ωB97M-V//ωB97X-D3(BJ) gives the gas-phase dissociation Ir(OMe)2⁻ → Ir(OMe) + OCH3⁻ (remark: not checked against measurements) a dissociation energy at 0 K of 3.77 eV.
ωB97M-V//ωB97X-D3(BJ) predicts that gaseous Si(SiH3)F2 (name: difluoro(silyl)silicon) has a change in the cation's energy on relaxing from the neutral's geometry of -1.06 eV and a change in the anion's energy on relaxing from the neutral's geometry of -0.65 eV.
r2SCAN+rVV10 on rescaled rev-vdW-DF2 geometries predicts that In substituting for one Ta atom at a depth of 1.3 Å in Al-terminated Al₃Ta(110) (off-site relaxation of In) (remark: the same calculation in rev-vdW-DF2 missed its lab check on pure metals) has a substitution energy (In taken from gaseous InH3 minus 3/2 H2, Ta returned to solid Ta) of -0.33 eV and a segregation energy (from the like site 4.0 Å deep, negative if this site is favored) of -1.15 eV.
r2SCAN on r2SCAN+rVV10 geometries predicts that an O atom (bonded to H and C, and to Ru of the surface) of intact adsorbed CF3COOH on pristine Ru(0001) (θ = 0.99 nm⁻²) has a Bader charge of O (ground state) of -1.12 e, a Bader charge of O (with the core hole, counting its charge) of -0.75 e and an adsorbate's gain of Bader electrons with the core hole (which overstates the charge transfer) of 0.56.
ωB97M-V//ωB97X-D3(BJ) predicts that the gas-phase dissociation GaBr3(PMe3)⁺ → GaBr2(PMe3)⁺ + Br (remark: not checked against measurements) has a dissociation energy at 0 K of 0.75 eV.
optB88-vdW//rev-vdW-DF2 gives iPr-dad adsorbed on Ni(111) (iPr-dad: 1,4-diisopropyl-1,4-diazabutadiene) (remark: the same calculation in rev-vdW-DF2 missed its lab check) an adsorption energy (negative if bound) of -2.65 eV and a formation energy (against CH4(g), NH3(g) and H2(g)) of 5.53 eV.
r2SCAN+rVV10 predicts that the short-circuited Co/wz-AlN/Co heterostructure with all layers (0001)-oriented (8 cation planes thick, hcp Co strained to fit the film, abrupt single-domain model, planes counted from the interface that the polarization points away from) (remark: not checked against measurements; an electrode reconstructed) has a mean cation Bader charge in cation plane 7 of 2.40 e and a mean cation Bader charge in cation plane 8 of 2.30 e.
r2SCAN meta-GGA gives a potassium substitutional (KC) in carbon [Fd3̄m] (charge state +1, 2 unpaired electrons) a displacement of K from the lattice site of 0.39 Å.
transition-state theory on r2SCAN+rVV10 gives dimethylbis(methylcyclopentadienyl)hafnium adsorbed on a full inhibitor layer of acetic acid (bound by AcOH + OH* → C2H3O2* + H2O; 6.7 per nm²) on a-HfO₂ with a surface OH coverage of 6.7 per nm² (1.19 nm² supercell, gas pressure 10 Pa) (remark: not checked against measurements; one patch of a glass that a learned potential made; with estimated vibrations) a log10 of the equilibrium fractional coverage by the intact molecule, ignoring reactions (250 °C) of -7.3.
HSE06+rVV10 on r2SCAN+rVV10 geometries gives single In atom on free-standing ML 1H-MoSe₂ with one empty Se column (remark: the same calculation in r2SCAN+rVV10 missed its lab check) a binding energy (at its deepest site, against the free atom, positive if bound) of 2.70 eV and an energy relative to an adatom on the pristine sheet (at its deepest site) of -1.38 eV.
ωB97M-V//r2SCAN+rVV10 predicts that the reaction Ru(dmbd)(CO)3 → Ru(dmbd)(CO)2* + CO (Ru(dmbd)(CO)3 = tricarbonyl(2,3-dimethylbutadiene)ruthenium) on AlN(0001) with 75% of the surface Al atoms bearing NH₂ and 25% bearing NH₃ (supercell area of 1.00 nm²) (remark: r2SCAN+rVV10 missed its lab check on barriers; a lower path may exist; the polar slab has an unscreened field; the saddle may be that of another motion) has an activation barrier (from the adsorbed state) of 1.71 eV and a transition-state energy (relative to the separated reactants) of 1.00 eV.
transition-state theory on r2SCAN+rVV10 gives the reaction HfCpCl3 → Hf(C5H5)Cl2* + Cl* (HfCpCl3 = trichloro(cyclopentadienyl)hafnium) on hydroxylated monoclinic ZrO2(-111), with 4.5 bridging OH per nm² (1.33 nm² cell, gas at 10 Pa) (remark: this method missed its lab check on sticking probabilities) a log10 of the reverse rate constant in s⁻¹ (250 °C) of 2.9.
HSE06 on r2SCAN+rVV10 geometries predicts that the polar Pca2₁ phase of HfO₂ with 6.25 cat.% Sc and compensating vacancies on 1.56% of O sites ((001) epitaxial film, 0% biaxial strain, alloy modeled by one Hf₃₀Sc₂O₆₃ SQS) (remark: not checked against measurements) has a computed band gap (counting any defect levels) of 5.06 eV.
a collision-limit estimate on r2SCAN-D4//PBE0-D3(BJ) gives the gas-phase reaction Zn(C5Me5)2 → Zn(C5Me5) + C5Me5 (remark: not checked against measurements) a log10 of an upper bound on the high-pressure rate constant in s⁻¹ (200 °C) of -3.1, a log10 of an upper bound on the high-pressure rate constant in s⁻¹ (300 °C) of 1.1 and a log10 of an upper bound on the high-pressure rate constant in s⁻¹ (400 °C) of 4.0.
ωB97X-D3(BJ) gives gaseous BiI2⁺ (singlet, cation of: bismuth diiodide) a zero-point energy of 0.032 eV.
optB88-vdW//rev-vdW-DF2 predicts that the reaction CH3NH2* → CH3NH* + H* on Al/Sc-terminated Al3Sc(111) (remark: the same calculation in rev-vdW-DF2 missed its lab check) has an activation barrier from the adsorbed reactant of 1.16 eV and an energy of the transition state relative to the gas-phase reactant of -0.03 eV.